{"formula": "UWB4", "sg": "Cmmm", "xc": "r2SCAN meta-GGA", "net spin moment [Bohr magnetons per atom]": 0.0}
{"formula": "Ca2SnSe4 (calcium tin selenide)", "sg": "Fd-3m", "xc": "r2SCAN meta-GGA", "net spin moment [Bohr magnetons per atom]": 0.0}
{"formula": "Ba2OSe", "sg": "P4/nmm", "xc": "r2SCAN meta-GGA", "net spin moment [Bohr magnetons per atom]": 0.0}
{"formula": "Sr2BiTaO6", "sg": "R3", "xc": "DFT (PBE)", "net spin moment [Bohr magnetons per atom]": 0.0}